Crystal; System; Functional; Remark; Energy of the transition state less that on the clean surface, both relative to the gas [eV]
the reaction Mo(CH2CHCH2)4* + O* → Mo(CH2CHCH2)3(CH2CHCH)* + OH* on Mo(110) precovered with 9.1 O per nm²; 1.75 nm² cell; r2SCAN+rVV10//rev-vdW-DF2; "the same calculation in rev-vdW-DF2 missed its lab check on clean surfaces' barriers; it binds differently on the clean surface; the clean surface's cell may differ in width"; 1.80
reaction Ru(Me-amd)2(CO)2* → Ru(Me-amd)2(CO)* + CO* on Ru(0001) precovered with 5.0 O per nm²; 1.59 nm² cell, Me-amd: N,N'-dimethylacetamidinate; optB88-vdW//rev-vdW-DF2; "the same calculation in rev-vdW-DF2 missed its lab check on clean surfaces' barriers; the clean surface was searched harder than the layer"; 1.08